crystal	symmetry	method	result
monoclinic Hf3N2Zr	C2/m	r2SCAN meta-GGA	unscreened plasma energy of the conduction electrons 3.40 eV; lowest bare plasma energy over all polarisations 2.86 eV; energy of the lowest plasmon mode 16.62 eV; opaque-surface solar absorptance α_sol 52 %; visible light transmittance of a 10 nm film 31 %; spectral width of the hyperbolic regime 0.00 eV
tetragonal C2HfZr	P4/mmm	r2SCAN meta-GGA	unscreened plasma energy of the conduction electrons 3.31 eV; energy of the lowest plasmon mode 16.19 eV; opaque-surface solar absorptance α_sol 52 %; visible light transmittance of a 10 nm film 33 %; spectral width of the hyperbolic regime 0.00 eV; average interband dielectric loss factor ε″ over the 800–2500 nm band 25
tetragonal Cu2Ge2Th	I4/mmm	r2SCAN meta-GGA	unscreened plasma energy of the conduction electrons 3.74 eV; lowest bare plasma energy over all polarisations 3.42 eV; energy of the lowest plasmon mode 15.77 eV; opaque-surface solar absorptance α_sol 45 %; visible light transmittance of a 10 nm film 20 %; spectral width of the hyperbolic regime 0.00 eV
tetragonal Pd9TiY2	P4/mmm	r2SCAN meta-GGA	unscreened plasma energy of the conduction electrons 3.79 eV; energy of the lowest plasmon mode 9.48 eV; opaque-surface solar absorptance α_sol 46 %; visible light transmittance of a 10 nm film 20 %; spectral width of the hyperbolic regime 0.00 eV; average interband dielectric loss factor ε″ over the 800–2500 nm band 14
Ca3MgCu2	C2/m	r2SCAN meta-GGA	unscreened plasma energy of the conduction electrons 3.60 eV; lowest bare plasma energy over all polarisations 3.27 eV; energy of the lowest plasmon mode 9.75 eV; LSPR quality factor −ε′/ε″ (λ = 633 nm) 1.3; opaque-surface solar absorptance α_sol 27 %; visible light transmittance of a 10 nm film 49 %
MgIr3Al2	P4/mmm	r2SCAN meta-GGA	unscreened plasma energy of the conduction electrons 6.27 eV; opaque-surface solar absorptance α_sol 42 %; visible light transmittance of a 10 nm film 32 %; average interband dielectric loss factor ε″ over the 800–2500 nm band 13
tetragonal Au2Ca4N	I4/mmm	r2SCAN meta-GGA	unscreened plasma energy of the conduction electrons 2.90 eV; lowest bare plasma energy over all polarisations 2.53 eV; energy of the lowest plasmon mode 2.72 eV; optical transparency window width ΔE above the plasmon 0.00 eV; LSPR quality factor −ε′/ε″ (λ = 633 nm) 0.07; opaque-surface solar absorptance α_sol 51 %
tetragonal Ga3La2Pt4Zn	P-4m2	r2SCAN meta-GGA	unscreened plasma energy of the conduction electrons 3.97 eV; lowest bare plasma energy over all polarisations 2.84 eV; energy of the lowest plasmon mode 13.12 eV; LSPR quality factor −ε′/ε″ (λ = 633 nm) 0.38; opaque-surface solar absorptance α_sol 39 %; visible light transmittance of a 10 nm film 37 %
tetragonal AgLa3Zn2	P4/mmm	r2SCAN meta-GGA	unscreened plasma energy of the conduction electrons 3.82 eV; lowest bare plasma energy over all polarisations 3.17 eV; energy of the lowest plasmon mode 11.51 eV; LSPR quality factor −ε′/ε″ (λ = 633 nm) 0.34; opaque-surface solar absorptance α_sol 38 %; visible light transmittance of a 10 nm film 26 %
CaRhAl5	P4/mmm	r2SCAN meta-GGA	unscreened plasma energy of the conduction electrons 4.83 eV; lowest bare plasma energy over all polarisations 4.17 eV; energy of the lowest plasmon mode 15.53 eV; LSPR quality factor −ε′/ε″ (λ = 633 nm) 0.16; opaque-surface solar absorptance α_sol 39 %; visible light transmittance of a 10 nm film 20 %
orthorhombic GaLaMg2N	Cmcm	r2SCAN meta-GGA	unscreened plasma energy of the conduction electrons 3.93 eV; lowest bare plasma energy over all polarisations 0.90 eV; energy of the lowest plasmon mode 13.03 eV; opaque-surface solar absorptance α_sol 48 %; visible light transmittance of a 10 nm film 34 %; spectral width of the hyperbolic regime 0.58 eV
triclinic Bi2In3Mg4	P-1	r²SCAN+rVV10	unscreened plasma energy of the conduction electrons 5.47 eV; lowest bare plasma energy over all polarisations 4.76 eV; energy of the lowest plasmon mode 11.85 eV; LSPR quality factor −ε′/ε″ (λ = 633 nm) 1.0; opaque-surface solar absorptance α_sol 22 %; visible light transmittance of a 10 nm film 16 %
orthorhombic C2HoNi	Amm2	r2SCAN meta-GGA	unscreened plasma energy of the conduction electrons 3.27 eV; lowest bare plasma energy over all polarisations 1.93 eV; energy of the lowest plasmon mode 16.79 eV; interband threshold energy Eib 0.43 eV; opaque-surface solar absorptance α_sol 57 %; visible light transmittance of a 10 nm film 33 %
rhombohedral AlGa2LaPd4	R-3m	r2SCAN meta-GGA	unscreened plasma energy of the conduction electrons 5.33 eV; lowest bare plasma energy over all polarisations 3.77 eV; energy of the lowest plasmon mode 12.25 eV; LSPR quality factor −ε′/ε″ (λ = 633 nm) 1.1; opaque-surface solar absorptance α_sol 32 %; visible light transmittance of a 10 nm film 45 %
tetragonal NiRh5V2	I4/mmm	r2SCAN meta-GGA	unscreened plasma energy of the conduction electrons 4.82 eV; lowest bare plasma energy over all polarisations 4.59 eV; energy of the lowest plasmon mode 9.53 eV; LSPR quality factor −ε′/ε″ (λ = 633 nm) 0.26; opaque-surface solar absorptance α_sol 27 %; visible light transmittance of a 10 nm film 6 %
orthorhombic Cu2NiS4	Imma	r2SCAN meta-GGA	unscreened plasma energy of the conduction electrons 3.11 eV; lowest bare plasma energy over all polarisations 2.66 eV; energy of the lowest plasmon mode 3.95 eV; optical transparency window width ΔE above the plasmon 0.00 eV; LSPR quality factor −ε′/ε″ (λ = 633 nm) 0.23; opaque-surface solar absorptance α_sol 42 %
NiRh3As2	Ibam	r2SCAN meta-GGA	unscreened plasma energy of the conduction electrons 3.30 eV; lowest bare plasma energy over all polarisations 3.19 eV; energy of the lowest plasmon mode 22.11 eV; opaque-surface solar absorptance α_sol 48 %; visible light transmittance of a 10 nm film 24 %; spectral width of the hyperbolic regime 0.00 eV
cubic FeO6Sr2Ti	Fm-3m	r²SCAN+U	unscreened plasma energy of the conduction electrons 2.71 eV; energy of the lowest plasmon mode 1.41 eV; optical transparency window width ΔE above the plasmon 0.00 eV; opaque-surface solar absorptance α_sol 70 %; visible light transmittance of a 10 nm film 90 %; average interband dielectric loss factor ε″ over the 800–2500 nm band 5.9
MgIn2Sn5	Imm2	r2SCAN meta-GGA	unscreened plasma energy of the conduction electrons 7.33 eV; lowest bare plasma energy over all polarisations 7.25 eV; energy of the lowest plasmon mode 12.55 eV; LSPR quality factor −ε′/ε″ (λ = 633 nm) 1.8; opaque-surface solar absorptance α_sol 13 %; visible light transmittance of a 10 nm film 12 %
orthorhombic Cr3FeTa4	Pmmm	r2SCAN meta-GGA	unscreened plasma energy of the conduction electrons 4.84 eV; lowest bare plasma energy over all polarisations 4.40 eV; energy of the lowest plasmon mode 22.51 eV; opaque-surface solar absorptance α_sol 42 %; visible light transmittance of a 10 nm film 15 %; spectral width of the hyperbolic regime 0.00 eV
tetragonal Ba2Ge4PdPt3	P-4m2	r2SCAN meta-GGA	unscreened plasma energy of the conduction electrons 4.18 eV; lowest bare plasma energy over all polarisations 2.65 eV; energy of the lowest plasmon mode 12.55 eV; LSPR quality factor −ε′/ε″ (λ = 633 nm) 0.84; opaque-surface solar absorptance α_sol 39 %; visible light transmittance of a 10 nm film 41 %
rhombohedral Al2La4Zn	R-3m	r2SCAN meta-GGA	unscreened plasma energy of the conduction electrons 2.56 eV; lowest bare plasma energy over all polarisations 2.49 eV; energy of the lowest plasmon mode 11.59 eV; LSPR quality factor −ε′/ε″ (λ = 633 nm) 0.15; opaque-surface solar absorptance α_sol 40 %; visible light transmittance of a 10 nm film 24 %
tetragonal AlIrRhTa	I-4m2	r2SCAN meta-GGA	unscreened plasma energy of the conduction electrons 3.11 eV; lowest bare plasma energy over all polarisations 2.22 eV; energy of the lowest plasmon mode 22.49 eV; opaque-surface solar absorptance α_sol 48 %; visible light transmittance of a 10 nm film 19 %; spectral width of the hyperbolic regime 0.00 eV
orthorhombic MgSb2	Immm	r²SCAN+rVV10	unscreened plasma energy of the conduction electrons 5.45 eV; lowest bare plasma energy over all polarisations 4.93 eV; energy of the lowest plasmon mode 15.22 eV; LSPR quality factor −ε′/ε″ (λ = 633 nm) 0.26; opaque-surface solar absorptance α_sol 33 %; visible light transmittance of a 10 nm film 16 %